First-principles data

Within the study of doping limits (r2SCAN, against HSE06's band edges), tetragonal Cu<sub>9</sub>SbAs<sub>2</sub>S<sub>12</sub> in I-42m is found to have an E<sub>CBM</sub> − E<sub>pin</sub> for n-type doping of -0.01 eV, a p-type pinning level E<sub>pin</sub> − E<sub>VBM</sub> of -1.16 eV and a lower of the n-type and p-type doping limits of -1.16 eV.
Within the study of doping limits (r2SCAN+rVV10, against HSE06's band edges), cubic Cd<sub>3</sub>BeTe<sub>4</sub> (cadmium beryllium telluride) in P-43m is found to have an E<sub>CBM</sub> − E<sub>pin</sub> for n-type doping of 0.39 eV and a p-type pinning level E<sub>pin</sub> − E<sub>VBM</sub> of -0.40 eV.
Within the study of doping limits (r2SCAN+rVV10, against HSE06's band edges), tetragonal Ag<sub>2</sub>InGaTe<sub>4</sub> (silver indium gallium telluride) in I-4 is found to have an E<sub>CBM</sub> − E<sub>pin</sub> for n-type doping of 0.40 eV and a p-type pinning level E<sub>pin</sub> − E<sub>VBM</sub> of -0.14 eV.
Within the study of doping limits (r2SCAN, against HSE06's band edges), monoclinic Cu<sub>2</sub>HgSiTe<sub>2</sub>Se<sub>2</sub> in C2 is found to have an E<sub>CBM</sub> − E<sub>pin</sub> for n-type doping of 0.365 eV and a p-type pinning level E<sub>pin</sub> − E<sub>VBM</sub> of -0.18 eV.
chalcopyrite CuInS<sub>2</sub> was studied in the study of doping limits (r2SCAN, against HSE06's band edges), where its E<sub>CBM</sub> − E<sub>pin</sub> for n-type doping equals -0.26 eV and its p-type pinning level E<sub>pin</sub> − E<sub>VBM</sub> equals -0.15 eV.
BaAg2O2 in I41/amd was studied in the study of doping limits (r2SCAN, against HSE06's band edges), where its E<sub>CBM</sub> − E<sub>pin</sub> for n-type doping equals 1.45 eV and its p-type pinning level E<sub>pin</sub> − E<sub>VBM</sub> equals 0.21 eV.
Within the study of doping limits (r2SCAN, against HSE06's band edges), cubic Y<sub>2</sub>O<sub>3</sub> in Ia-3 is found to have an E<sub>CBM</sub> − E<sub>pin</sub> for n-type doping of 0.02 eV and a p-type pinning level E<sub>pin</sub> − E<sub>VBM</sub> of 0.64 eV.
Within the study of doping limits (r2SCAN, against HSE06's band edges), orthorhombic Ba<sub>2</sub>ZnAs<sub>2</sub> (barium zinc arsenide) in Ibam is found to have an E<sub>CBM</sub> − E<sub>pin</sub> for n-type doping of 0.21 eV, a p-type pinning level E<sub>pin</sub> − E<sub>VBM</sub> of -0.28 eV and a lower of the n-type and p-type doping limits of -0.28 eV.